First-principles data

Fe-doped polar orthorhombic ZrO2 (Pca2₁) with Fe on 18.8% of cation sites and charge-compensating vacancies on 4.69% of O sites, stress-free, one quasi-random Zr26Fe6O61 cell, lowest unconstrained path found for polarization reversal in 32 formula units by HSE06 on r2SCAN+rVV10 geometries (remark: the saddle is unconfirmed) -> theoretical VBM–CBM gap (at the transition state) 3.37 eV
wurtzite-type GaN with zinc substituted on 12.5% and hafnium on 12.5% of the cation sites, stress-free, one quasi-random Ga36Zn6Hf6N48 cell, lowest unconstrained path found for polarization reversal in 48 formula units by HSE06 on r2SCAN+rVV10 geometries -> theoretical VBM–CBM gap (at the transition state) 2.44 eV